The band of the umbrella of CH3 bonded to Si (3 modes per cell) at the reacting site after the step O-H* + SiMe3(NMe2) → O-SiMe3* + HNMe2 on amorphous InGaZnO4 surface model (OH coverage = 6.9 nm⁻²) (1.2 nm² cell) was studied in r2SCAN+rVV10 (remark: such values missed their lab check in r2SCAN+rVV10; one small patch, and a learned potential made the glass; the product may have lower forms), where its harmonic wavenumber of the band's lowest mode equals 1252 cm-1 and its harmonic wavenumber of the band's highest mode equals 1264 cm-1.